Calculations on NaScHfO4 (Pnma) with DD-r²SCANH with spin-orbit coupling yield a calculated band gap of 6.97 eV.
With a hydrogen-like model (on r²SCAN's band mass), we obtain for Be replacing Al in trigonal Al3SiCN3 (P3m1) (remark: a hydrogen-like estimate) an acceptor level position above E_v of 0.17 eV and an ionization energy of the deepest defect level, measured from the nearer band edge of 0.17 eV.